Calculated properties

Within r²SCAN, a Ga atom (bonded to 4 O; 3.84 Å from the defect) at an O vacancy (charge +2; the missing O was bonded to 2 Ga and 1 Zn; nearest metals Zn at 2.5 Å, Ga at 2.9 Å, Ga at 2.9 Å, Zn at 2.9 Å and Ga at 3.1 Å) in non-crystalline Ga-Zn oxide of metal composition Ga:Zn = 1:1 (remark: such values missed their lab check; a learned potential made the glass; includes a lasting rearrangement of the glass) is found to have a ⁷¹Ga quadrupole coupling C_Q (eQV_zz/h) of -18.2 MHz and a quadrupolar asymmetry of 0.82. Within r²SCAN, a Ga atom (bonded to 5 O; 3.86 Å from the defect) at an O vacancy holding one H (charge +1; as H on metal; the missing O was bonded to 3 Ga and 1 Zn; nearest metals Ga at 1.8 Å, Ga at 2.0 Å, Ga at 2.4 Å, Zn at 2.6 Å and Ga at 3.6 Å) in amorphous oxide with a metal composition of In:Ga:Zn = 1:4:1 (remark: such values missed their lab check; a learned potential made the glass; the sign means little, as η is near 1) is found to have a ⁷¹Ga quadrupole coupling C_Q (eQV_zz/h) of 12.0 MHz and a quadrupolar asymmetry of 0.94. A Ga atom (bonded to 4 O at 1.81 to 1.91 Å) in non-crystalline In-Ga oxide of metal composition In:Ga = 1:2 (quenched structure 7, no defects) was studied in r2SCAN with semicore states (remark: such values missed their lab check; a learned potential made the glass), where its ⁷¹Ga quadrupole coupling C_Q (eQV_zz/h) equals 28.2 MHz. Within r²SCAN, a Ga atom (bonded to 5 O; 3.62 Å from the defect) at an O vacancy holding one H (charge -1; as H on metal; the missing O was bonded to 1 In, 2 Ga and 1 Zn; nearest metals In at 1.6 Å, Ga at 2.0 Å, Ga at 2.1 Å, Zn at 2.7 Å and Ga at 3.5 Å) in amorphous oxide with a metal composition of In:Ga:Zn = 2:3:1 (remark: such values missed their lab check; a learned potential made the glass; it may ionize in a larger cell; metals trap two of the electrons, and in HSE06 such forms are almost never as stable as charge +1) is found to have a ⁷¹Ga quadrupole coupling C_Q (eQV_zz/h) of 9.6 MHz and a quadrupolar asymmetry of 0.17. A Ga atom (bonded to 5 O; to 6 O without the defect; 3.68 Å from the defect) at an O vacancy (charge 0; the missing O was bonded to 3 Ga; nearest metals Ga at 1.5 Å, Ga at 1.5 Å, Ga at 2.4 Å, Ga at 2.9 Å and Ga at 3.3 Å) in non-crystalline Ga-Zn oxide of metal composition Ga:Zn = 5:1 was studied in LAK on r2SCAN geometries (remark: such values missed their lab check; a learned potential made the glass), where its ⁷¹Ga quadrupole coupling C_Q (eQV_zz/h) equals -20.3 MHz. A Ga atom (bonded to 5 O at 1.84 to 2.04 Å) in Ga2O3 in the amorphous phase (quenched structure 8, no defects) was studied in LAK on r2SCAN geometries (remark: such values missed their lab check; a learned potential made the glass), where its ⁷¹Ga quadrupole coupling C_Q (eQV_zz/h) equals 23.1 MHz. A Ga atom (bonded to 4 O; 3.85 Å from the defect) at an O vacancy (charge 0; the missing O was bonded to 2 Ga and 1 Zn; nearest metals Ga at 1.7 Å, Zn at 1.7 Å, Ga at 2.4 Å, Ga at 3.2 Å and Ga at 3.5 Å) in amorphous Ga-Zn oxide (Ga:Zn = 2:1) was studied in HSE06 on r2SCAN geometries (remark: such values missed their lab check; a learned potential made the glass), where its ⁷¹Ga quadrupole coupling C_Q (eQV_zz/h) equals -12.1 MHz. A Ga atom (bonded to 4 O; 4.00 Å from the defect) at an O vacancy with one H 4.1 Å away (charge +1; as H on metal; the missing O was bonded to 3 Ga; the metals nearest to the vacant site are Ga at 2.2 Å, Ga at 2.6 Å, Ga at 2.9 Å, Ga at 3.1 Å and Ga at 3.1 Å) in non-crystalline In-Ga oxide of metal composition In:Ga = 1:5 was studied in HSE06 on r2SCAN geometries (remark: such values missed their lab check; a learned potential made the glass), where its ⁷¹Ga quadrupole coupling C_Q (eQV_zz/h) equals 12.7 MHz.